CuAg₅Sn₂Sb₂ (copper silver tin antimonide) (Pm, No. 6)
functional: DFT-PBEsol
E_form: 0.0 eV per atom

SnSi₂Ge₃ (Cmc2₁, No. 36)
functional: DFT-PBEsol
E_form: 0.1 eV per atom

Ta8NbV5 (Pm)
functional: DFT-r2SCAN
remark: doubtful: it includes the strain energy of another functional's geometry
E_form: 0.0 eV per atom

ordered BiSe₀.₅S₁.₅ (Cm, No. 8)
functional: r2SCAN+D3(BJ)
E_form: -0.4 eV per atom

Sc2Pd2Ge3 (Cmcm)
functional: DFT-PBEsol
E_form: -0.8 eV per atom

Zr4SnPN2 (P-6m2)
functional: r2SCAN+rVV10
E_form: -1.5 eV per atom

CaGa2AsPO7 (R3)
functional: DFT-PBEsol
E_form: -2.0 eV per atom

CuCd₂AlSe₄ (copper cadmium aluminum selenide) (I-4, No. 82)
functional: MACE-MPA-0 (machine-learned potential)
E_form: -0.6 eV per atom

IrAgPtNiAl4 (Amm2)
functional: vdW-DF2
remark: doubtful: it includes the strain energy of another functional's geometry
E_form: -0.5 eV per atom

ordered In₀.₅Al₀.₅Se (C2/m, No. 12)
functional: DFT-HSE06
remark: doubtful: it includes the strain energy of another functional's geometry
E_form: -0.8 eV per atom

Al4ZrTi2O12 (R-3)
functional: SevenNet-l3i5 (machine-learned potential)
E_form: -3.0 eV per atom

KRh2P2 (I4/mmm)
functional: DFT-HSE06
remark: doubtful: it includes the strain energy of another functional's geometry
E_form: -0.9 eV per atom

Hg₂Zn₃Se₃STe (Pm, No. 6)
functional: DFT-r2SCAN
E_form: -0.5 eV per atom

InSb₃Te₆ (Pm, No. 6)
functional: DFT (LDA)
E_form: -0.2 eV per atom

LaPdSi₂ (lanthanum palladium silicide) (Cmcm, No. 63)
functional: rev-vdW-DF2
remark: doubtful: it includes the strain energy of another functional's geometry
E_form: -0.8 eV per atom

YCu₂O₄ (yttrium copper oxide) (I4₁/a, No. 88)
functional: DFT-PBEsol
E_form: -1.8 eV per atom

Ba-Sr-Mg-In compound BaSr₂Mg₂In₂ (R-3m, No. 166)
functional: r2SCAN-L
remark: doubtful: it includes the strain energy of another functional's geometry
E_form: -0.3 eV per atom

Au-Sn-Bi compound AuSnBi (P3m1, No. 156)
functional: r2SCAN-L
remark: doubtful: it includes the strain energy of another functional's geometry
E_form: 0.0 eV per atom

CrP₄ (chromium phosphide) (C2/c, No. 15)
functional: MS0
E_form: -0.2 eV per atom

Sn₄O₃Se₃Te₂ (Pm, No. 6)
functional: DFT-r2SCAN
remark: doubtful: it includes the strain energy of another functional's geometry
E_form: -0.6 eV per atom

K2RhF6 (P-3m1)
functional: DFT-r2SCAN
E_form: -2.5 eV per atom

Mn2Hf2ZrS8 (C2)
functional: DFT-HSE06
E_form: -1.5 eV per atom

Sn₂HgSe₃ (tin mercury selenide) (C2/c, No. 15)
functional: DFT-PBEsol
E_form: -0.3 eV per atom

La-Sc-Zn compound LaScZn₂ (P4/mmm, No. 123)
functional: DFT-r2SCAN
E_form: -0.3 eV per atom

Al₂Te₂Se (I4₁md, No. 109)
functional: PET-MAD-S 1.6 (machine-learned potential)
E_form: -0.7 eV per atom

Nb₂WSi₂ (niobium tungsten silicide) (P4/mbm, No. 127)
functional: DFT-PBEsol
E_form: -0.6 eV per atom

Y2CoAl4Ge2 (I4/mmm)
functional: SevenNet-0 (machine-learned potential)
E_form: -0.7 eV per atom

MnNiS₄ (manganese nickel sulfide) (Imma, No. 74)
functional: DFT (LDA)
remark: not the ground state; doubtful: it includes the strain energy of another functional's geometry
E_form: -0.4 eV per atom

Ti2Ga5 (P4/mbm)
functional: DFT-r2SCAN
E_form: -0.4 eV per atom

Sc-Pd-Au compound Sc₂Pd₃Au₄ (C2/m, No. 12)
functional: r2SCAN+rVV10+SOC
remark: doubtful: it includes the strain energy of another functional's geometry
E_form: -0.7 eV per atom

K₄Cu₂SbBi (Amm2, No. 38)
functional: N12
E_form: -0.1 eV per atom

MgCdPbHgSe₄ (I-4, No. 82)
functional: WC
remark: doubtful: it includes the strain energy of another functional's geometry
E_form: -0.5 eV per atom